Within DFT (r2SCAN), Sc2Au3In in P-3m1 is found to have a mean atomic volume of 19 Å^3/atom.
tetragonal VNbY2Se8 in I-4, no. 82 was studied in hybrid DFT (HSE06) (remark: doubtful: it includes the strain energy of another functional's geometry), where its formation energy referenced to the I41/a phases of YVSe4 and YNbSe4 equals 2.132 meV atom⁻¹.
The (100) facet of tetragonal Ga2AgPtSr in P4/nmm, no. 129 (8.8 Å film) was studied in r2SCAN+SOC (remark: doubtful: it includes the strain energy of another functional's geometry), where its surface energy σ equals 1.0 J/m².
Within hybrid DFT (HSE06), the (11-20) facet of rhombohedral AlAu6MgBa2 in R-3m, no. 166 (10.3 Å film) is found to have a work function of 3.9 eV.